| crystal | case | method | mean length of the stretching bonds [Å] | Cartesian force constant between the bond's two atoms (along the bond) [eV/Å²] |
|---|---|---|---|---|
| (101) surface of α-cristobalite SiO2 with 4.9 Q³ silanols/nm² | band of the O-H stretch of OH bonded to Si (one mode per cell) at the reacting site before the step Hf-O-H* + ZrCl4 → Hf-O-ZrCl3* + HCl (earlier: HfCl4 binds at O-H and loses Cl as HCl, then H2O replaces the grafted group's Cl with OH, releasing HCl (three times)), 1.6 nm² supercell | r²SCAN+rVV10 | 0.963 | 49.3 |